According to DFT-r2SCAN, Cs2KRuO4 (space group I-4, no. 82) has a largest sphere-integrated spin magnetic moment of 0.47 Bohr magnetons.

According to DFT-r2SCAN, Cu2SbSe4 (space group P-42m) has a plasma frequency of 2.75 eV, a root mean square (RMS) electron velocity on the Fermi surface of 2.80 ×10⁵ m/s, a resistivity–mean free path product (ρλ) of 20.2 ×10⁻¹⁶ Ω m², a lowest plasma frequency ωp of 2.71 eV, a ħω_p (max) of 2.77 eV and a ρ0λ along the best axis of 20.2 ×10⁻¹⁶ Ω m².

According to r2SCAN+rVV10, C10H12N4OS (space group P-1, no. 2) has a K0 of 15 GPa.

According to DFT-r2SCAN, Zn3MnS4 (space group P3m1, no. 156) has an electron effective mass of 4.50 m₀.